Calculated properties

ZrGeSi₄N₈ (Pm, #6) / GFN1-xTB (tight binding) (remark: doubtful) / electron effective mass 3.62 m_0
Bi2Sb2STe2Se3 (Pm) / r2SCAN+D4 / electron effective mass 0.16 m_0